{"compound": "La2RuZn3", "space_group": "No. 166", "system": "neutral La-site vacancy, pure-element reservoirs, 24-atom supercell", "method": "SevenNet-0 (machine-learned potential)", "remark": "doubtful: it relaxed to a cell whose proportions differ from the given one's by over 8%", "formation energy [eV]": 0.72}